Calculated properties

first transition state in the aqueous cleavage of the Si-Si bond of Si(OH)-Si under the dimer of a nine-atom cage cut from Si(100) and capped with H (a cluster model of silicon) by water, 3 further explicit waters, in pure water, direct path with no adduct; at this point: Si-O forms, Si-Si breaks and H transfer by B3LYP-D4/C-PCM → distance between the central Si and the leaving Si 3.223 Å, imag. freq. (abs. value) 81 1/cm, length of the forming Si–O bond 1.733 Å, angle θ between the incipient bond and the bond to the leaving group (LG) 175 °
reaction Mo(acac)3(g) + 9 H2O(g) → Mo(s) + 15 CO(g) + 39/2 H2(g), acac: acetylacetonate by ωB97M(2) with measured sublimation enthalpies (remark: the same calculation in ωB97M-V missed its lab check) → ΔH_rxn(298 K) 17.99 eV